{"formula": "metallic rhodium", "sg": "P6₃/mmc", "case": "+1% biaxial strain in the (0001) plane", "xc": "MEAM (force field)", "energy relative to the unstrained cell [meV/atom]": 4.959, "mean in-plane stress, positive in tension [GPa]": 5.646}